clean TiN(100), N atom (in H3N2; bonded to H and N, and to Ti of the surface) of the adsorbed product of the step N2H4 → NHNH2* + H* (N2H4 dissociates at a bond to H), coverage 0.86 per nm² | r2SCAN on r2SCAN+rVV10 geometries (remark: the program warned about the relaxation's electronic state; the product may have lower forms) | Bader charge on N in the ground state: -0.85 e | final-state Bader charge of N, including the core-hole charge: -0.88 e | Bader electron gain ΔN of the adsorbate in response to core ionization (overestimates the transferred charge): 0.50